Simulation summary

1. BiSrSe2F in P4/nmm, No. 129: HSE06+D3 net magnetic moment μ 0.00 μ_B/atom
2. Sc2CoNi3Si4 in P-4m2: DFT (r2SCAN) net magnetic moment μ 0.12 μ_B/atom
3. Ba2NiIrO6 in P63mc: DFT (r2SCAN) net magnetic moment μ 0.00 μ_B/atom
4. Cs4Sb2Br3Cl9 in R3m, No. 160: HSEsol net magnetic moment μ 0.06 μ_B/atom
5. K2Pb(SO4)2 in R-3m: hybrid DFT (HSE06) net magnetic moment μ 0.00 μ_B/atom
6. CaCu2Ge2 in I4/mmm: r²SCAN+rVV10 net magnetic moment μ 0.00 μ_B/atom
7. Ta3As2Te2 in R3m, No. 160: r²SCAN+rVV10 net magnetic moment μ 0.00 μ_B/atom
8. Sn2GeAs2 in P-3m1, No. 164: DFT (r2SCAN) net magnetic moment μ 0.00 μ_B/atom
9. FeB2O4 in Pc: r²SCAN+U net magnetic moment μ 0.00 μ_B/atom
10. LiScS2 in R-3m: DFT (PBE) net magnetic moment μ 0.00 μ_B/atom
11. CrBN2 in R-3m, No. 166: DFT (r2SCAN) net magnetic moment μ 0.00 μ_B/atom
12. AlSbO3 in C2/m, No. 12: DFT (PBE) net magnetic moment μ 0.00 μ_B/atom